Computed values

[HSE06-D3(BJ)//r2SCAN+rVV10] silicon (100) surface, 2×1 dimer reconstruction, with one hydrogen atom on each dimer atom, reaction Si-H* + PCl3 → Si-Cl* + PHCl2, 1.18 nm² of surface per supercell (remark: not checked against measurements): energy of the adsorbed products relative to the separated reactants = -1.07 eV, E(separated products) − E(separated reactants) = -0.67 eV, energy required to desorb the gaseous product = 0.40 eV
[RPBE ΔSCF on r2SCAN+rVV10 geometries] bare CoSi2(111), ending in a Si-Co-Si trilayer, O atom (in C2CoNO3; bonded to N) of reacted Co(CO)3(NO) (split into C2CoNO3 (on Co and Si) and CO (on Co)), coverage 0.91 per nm² (remark: its lab check passed, but had no case like this; other products may be lower): O 1s binding energy (referenced to the Fermi level, calibrated to one measured line) = 532.69 eV
[r²SCAN] polar orthorhombic (Pca21) HfO2 with Gd on 12.5% of the cation sites and compensating vacancies on 3.12% of the O sites, film orientation (111), biaxial strain -2%, alloy model: one Hf28Gd4O62 SQS, domain state: single, tensor axes: 1 = long axis, 3 = P direction from the fluorite reference (remark: not checked against measurements): piezoelectric stress coefficient e33 = -0.99 C/m², piezoelectric stress coefficient e31 = -0.64 C/m², piezoelectric stress coefficient e32 = -1.01 C/m², piezoelectric stress coefficient e15 = 0.11 C/m², piezoelectric stress coefficient e24 = 0.65 C/m²
[r2SCAN+rVV10] amorphous Al2O3 with 7.2 OH per 100 Å² of surface, HfCl4 adsorbed on a full inhibitor layer of (dimethylamino)trimethylsilane (bound by SiMe3(NMe2) + H* → SiC3H9* + C2H7N; 2.7 per nm²), 1.11 nm² of surface per supercell (remark: not checked against measurements; one patch of a glass that a learned potential made; the slab has a lower form): energy change on adsorption of the intact molecule (negative if bound) = -0.77 eV
[r2SCAN ΔSCF on r2SCAN+rVV10 geometries] clean (10-10) surface of AlN, surface Al atom (bonded to 3 N, and to Cl of the adsorbate; level with the adsorbate-free surface's top heavy atom; Al-N 1.84 to 1.92 Å, Al-adsorbate Cl 2.28 Å; one of 2 alike) beside intact adsorbed ZrCl4, surface coverage 1.08 nm⁻² (remark: its lab check passed, but had no case like this): EB(Al 2p3/2) − EB(substrate Al 2p3/2) = 1.25 eV, initial-state contribution to the Al 2p3/2 core-level shift relative to the substrate peak = 1.16 eV, Al 2p3/2 final-state shift vs. the substrate line = 0.09 eV
[rev-vdW-DF2 on r2SCAN+rVV10 geometries] amorphous-phase SiO2, one CO2 molecule, at the migration bottleneck of one glass model, inside a ring with 9 Si and 9 O members, centred 2.2 Å from the nearest atom before gas insertion, tightest contact 2.49 Å from guest C to host O (remark: not checked against measurements; a learned potential made the glass): Ea for permeation (highest transition state on the easiest route through the glass vs. the free gas) = 0.71 eV, diffusion barrier (highest point on the lowest-barrier path through the glass, relative to the lowest-energy site) = 1.14 eV
[r2SCAN+rVV10] shorted FeCAP made of (001)-oriented Pca21 Hf0.5Zr0.5O2 and Mo(110) electrodes, 8 cation planes thick, ordered alloy, bcc Mo strained to fit the film, abrupt single-domain model, polarization counted from cubic fluorite, with 1 O added for each outermost cation at its top interface, polarized toward the top interface, at the interface that the polarization points toward (remark: not checked against measurements): area-normalised count of contacts from film zirconium to electrode molybdenum = 12.6 per nm², minimum distance between Zr in the film and Mo in the electrode = 3.01 Å, avg. contact length, film Zr to electrode Mo = 3.32 Å
[ωB97M-V//ωB97X-D3(BJ)] dissociation of Hf(SiH3)Cl3⁺ into HfCl3⁺ and SiH3 in the gas phase (remark: not checked against measurements): dissociation energy at 0 K = 1.39 eV